DFT results

When URh2B2C (I4/mmm, no. 139) is calculated with DFT-r2SCAN, the Rh-site Vzz is 16.0 ×10²¹ V/m², the EFG asymmetry parameter η at the Rh site is 0.04, the B-site Vzz is -1.28 ×10²¹ V/m², the EFG asymmetry parameter η at the B site is 0.02, the absolute value of eQV_zz/h at the boron nucleus is 1.25 MHz and the highest zero-field quadrupole resonance frequency of the B nuclei is 0.626 MHz.

When CrMn2Pt9 (P4/mmm, no. 123) is calculated with DFT-r2SCAN, the Cr-site Vzz is 2.07 ×10²¹ V/m², the EFG asymmetry parameter η at the Cr site is 0.00, the absolute value of eQV_zz/h at the chromium nucleus is 7.50 MHz, the highest zero-field quadrupole resonance frequency of the Cr nuclei is 3.75 MHz, the Mn-site Vzz is 0.28 ×10²¹ V/m² and the EFG asymmetry parameter η at the Mn site is 0.00.

When Sr2CaIr (Pnma, no. 62) is calculated with DFT-r2SCAN, the Sr-site Vzz is 4.87 ×10²¹ V/m², the EFG asymmetry parameter η at the Sr site is 0.54, the absolute value of eQV_zz/h at the strontium nucleus is 35.9 MHz, the highest zero-field quadrupole resonance frequency of the Sr nuclei is 5.84 MHz, the Ca-site Vzz is -3.86 ×10²¹ V/m² and the EFG asymmetry parameter η at the Ca site is 0.41.

We ran DFT-r2SCAN on NaAtO2F2 (Cmcm, no. 63) and found that its Na-site Vzz is -0.98 ×10²¹ V/m², its EFG asymmetry parameter η at the Na site is 0.37, its absolute value of eQV_zz/h at the sodium nucleus is 2.46 MHz, its highest zero-field quadrupole resonance frequency of the Na nuclei is 1.26 MHz, its At-site Vzz is 119 ×10²¹ V/m² and its EFG asymmetry parameter η at the At site is 0.96.

When RaBiO(BO3) (Pnma, no. 62) is calculated with DFT-r2SCAN, the Ra-site Vzz is -10.6 ×10²¹ V/m², the EFG asymmetry parameter η at the Ra site is 0.30, the Bi-site Vzz is -94.7 ×10²¹ V/m², the EFG asymmetry parameter η at the Bi site is 0.33, the absolute value of eQV_zz/h at the bismuth nucleus is 967 MHz and the highest zero-field quadrupole resonance frequency of the Bi nuclei is 160 MHz.

We ran DFT-r2SCAN on FrBi(SeO4)2 (R-3, no. 148) and found that its Fr-site Vzz is 16.1 ×10²¹ V/m², its EFG asymmetry parameter η at the Fr site is 0.00, its Bi-site Vzz is -2.34 ×10²¹ V/m², its EFG asymmetry parameter η at the Bi site is 0.00, its absolute value of eQV_zz/h at the bismuth nucleus is 23.9 MHz and its highest zero-field quadrupole resonance frequency of the Bi nuclei is 3.98 MHz.

We ran DFT-r2SCAN on MgMo3S4 (P-1, no. 2) and found that its Mg-site Vzz is -1.93 ×10²¹ V/m², its EFG asymmetry parameter η at the Mg site is 0.67, its absolute value of eQV_zz/h at the magnesium nucleus is 9.27 MHz and its highest zero-field quadrupole resonance frequency of the Mg nuclei is 2.59 MHz.

When NiRh3As2 (Ibam) is calculated with DFT-r2SCAN, the Ni-site Vzz is 1.78 ×10²¹ V/m², the EFG asymmetry parameter η at the Ni site is 0.65, the absolute value of eQV_zz/h at the nickel nucleus is 6.96 MHz, the highest zero-field quadrupole resonance frequency of the Ni nuclei is 3.71 MHz, the As-site Vzz is -7.43 ×10²¹ V/m² and the EFG asymmetry parameter η at the As site is 0.28.

We ran DFT-r2SCAN on BYF (BaY2F8) (I-42m, no. 121) and found that its Ba-site Vzz is 4.41 ×10²¹ V/m², its EFG asymmetry parameter η at the Ba site is 0.00, its absolute value of eQV_zz/h at the barium nucleus is 25.2 MHz, its highest zero-field quadrupole resonance frequency of the Ba nuclei is 12.6 MHz, its Y-site Vzz is 5.08 ×10²¹ V/m² and its EFG asymmetry parameter η at the Y site is 0.94.

When Ca2Co2Rh3B4 (Fmmm) is calculated with DFT-r2SCAN, the Ca-site Vzz is -2.72 ×10²¹ V/m², the EFG asymmetry parameter η at the Ca site is 0.90, the absolute value of eQV_zz/h at the calcium nucleus is 2.68 MHz, the highest zero-field quadrupole resonance frequency of the Ca nuclei is 0.525 MHz, the Co-site Vzz is 2.06 ×10²¹ V/m² and the EFG asymmetry parameter η at the Co site is 0.61.

When SrIrPtAl2 (P4/nmm, no. 129) is calculated with DFT-r2SCAN, the Sr-site Vzz is -0.32 ×10²¹ V/m², the EFG asymmetry parameter η at the Sr site is 0.00, the absolute value of eQV_zz/h at the strontium nucleus is 2.38 MHz and the highest zero-field quadrupole resonance frequency of the Sr nuclei is 0.396 MHz.

When Zn3Ga (P21/m, no. 11) is calculated with DFT-r2SCAN, the Ga-site Vzz is -9.38 ×10²¹ V/m², the EFG asymmetry parameter η at the Ga site is 0.35, the absolute value of eQV_zz/h at the gallium nucleus is 38.8 MHz and the highest zero-field quadrupole resonance frequency of the Ga nuclei is 19.8 MHz.

When Sc4Rh2PtIn (R-3m, no. 166) is calculated with DFT-r2SCAN, the Rh-site Vzz is -0.67 ×10²¹ V/m², the EFG asymmetry parameter η at the Rh site is 0.00, the In-site Vzz is -0.94 ×10²¹ V/m², the EFG asymmetry parameter η at the In site is 0.00, the absolute value of eQV_zz/h at the indium nucleus is 17.6 MHz and the highest zero-field quadrupole resonance frequency of the In nuclei is 2.93 MHz.

We ran r²SCAN+U on Mg2TiO2(BO3) (Pbam) and found that its Ti-site Vzz is -4.68 ×10²¹ V/m², its EFG asymmetry parameter η at the Ti site is 0.91, its absolute value of eQV_zz/h at the titanium nucleus is 28.0 MHz, its highest zero-field quadrupole resonance frequency of the Ti nuclei is 5.46 MHz, its B-site Vzz is 2.79 ×10²¹ V/m² and its EFG asymmetry parameter η at the B site is 0.08.

When Ba6RhPd2 (Pnnm, no. 58) is calculated with DFT-r2SCAN, the Rh-site Vzz is 1.69 ×10²¹ V/m², the EFG asymmetry parameter η at the Rh site is 0.18, the Pd-site Vzz is -0.71 ×10²¹ V/m², the EFG asymmetry parameter η at the Pd site is 0.05, the absolute value of eQV_zz/h at the palladium nucleus is 11.3 MHz and the highest zero-field quadrupole resonance frequency of the Pd nuclei is 3.39 MHz.

We ran DFT-r2SCAN on SrCaAuAl (Amm2, no. 38) and found that its Sr-site Vzz is -2.56 ×10²¹ V/m², its EFG asymmetry parameter η at the Sr site is 0.65, its absolute value of eQV_zz/h at the strontium nucleus is 18.9 MHz, its highest zero-field quadrupole resonance frequency of the Sr nuclei is 3.04 MHz, its Ca-site Vzz is 1.16 ×10²¹ V/m² and its EFG asymmetry parameter η at the Ca site is 0.61.